Simulation summary

According to r2SCAN on HSE06 geometries, a V_In center in bixbyite indium oxide (No. 206) (charge +2, spin 3/2, on the In site with 6 O at a mean 2.19 Å, about C2 symmetry, nucleus: In with 5 O at 2.10 to 2.19 Å, 4.57 Å from the atom with the most spin, mean of 2 alike) (remark: a lower, rearranged state exists; the state is in doubt; the ground state is unsure) has a NQCC of ¹¹⁵In of 274 MHz and a Voronoi atomic spin population ρ of -0.001 electrons.
According to r2SCAN+rVV10, the reaction O-H* + SiMe3(NMe2) → O-SiMe3* + HNMe2 (first ligand exchange) on hydroxylated α-Al2O3(0001), with 5.1 terminal OH and 5.1 bridging OH per nm² (1.37 nm² slab cell) has a Si-O bond length of the newly formed bond in the product of 1.63 angstrom.
At the ωB97M-V/C-PCM//B3LYP-D4 level, the cleavage of the Si–H bond in the Si(GeH3)(SiH3)(OH)–H cluster model of SiGe by HF2⁻ in aqueous solution (3 additional explicit H₂O, etchant at 1 mol L⁻¹, associative reaction path) (remark: this method missed its lab check; the change with temperature is unreliable) shows a log10 of the pseudo-first-order Eyring rate constant per bond in s⁻¹ at 80 °C and 1 mol/L etchant of 4.0.
At the r2SCAN+rVV10//rev-vdW-DF2 level, the elementary step SiCl2CH3* + * → CH3* + SiCl2* on Mo(110) (remark: not checked against measurements) shows a reaction energy for separately adsorbed reactants and products of 0.00 eV.
At the RPBE + transition-state theory with r2SCAN vibrations level, the Al adatom on Al/Cu-terminated C2/m CuAl(20-1) (top atoms shifted to the lowest form found in the cut's own cell, cell with β = 125°) (remark: the same calculation in r2SCAN missed its lab check on pure metals' adatoms; this form of the face wouldn't be stable in equilibrium) shows a log₁₀(D_⊥ / cm² s⁻¹) of the defect at 300 °C, perpendicular to [0-10] of -10.0, a log10 of the surface mass-transport diffusivity δD (cm³/s) at 100 °C across [0-10], stoichiometric crystal of -24.7, a log10 of the surface mass-transport diffusivity δD (cm³/s) at 300 °C across [0-10], stoichiometric crystal of -19.1 and a log10 of the surface mass-transport diffusivity δD (cm³/s) at 400 °C across [0-10], stoichiometric crystal of -17.5.
At the r2SCAN-D4//ωB97X-D3(BJ) level, the gas-phase dissociation MgH(OMe) → Mg(OMe) + H (remark: not checked against measurements) shows a bond strength (BDE, 0 K) of 2.83 eV.
According to RPBE//rev-vdW-DF2, the surface reaction SiCH3* + H* → CH4* + Si* on the Si-terminated NiSi2(111) surface (remark: not checked against measurements) has a reaction energy for separately adsorbed reactants and products of -0.20 eV.
According to r2SCAN, N at the Σ9 (114)[1-10] symmetric tilt grain boundary in fcc Cu (one solute atom per 1.08 nm²) (remark: only its sign was checked against measurements; the fracture surfaces are metastable) has a Rice-Wang embrittlement energy per solute atom, signed negative for embrittlers and positive for cohesion enhancers, solute at its lowest-energy site on either fracture surface of -1.05 eV and a change in ideal work of separation per area, solute in its most stable free-surface site on either side of -0.16 J/m².